When an oxygen atom occupying an antimony lattice site (OSb) in gallium antimonide (GaSb) (C3v-symmetric defect, net charge +1) is calculated with RPBE at r2SCAN's lattice, the mean O–Ga distance over 3 neighbors of the defect O atom in a 64-site cell with one k-point is 2.046 Å.